HISS gives a (001) slab of AuKS3 [C2/c] (6.9 Å thin film) an electron affinity (EA) of 2.43 eV.
DFT (r2SCAN) gives the (110) surface of BaGeP2 [I-42d] (20.3 Å film) an electron affinity (EA) of 2.89 eV.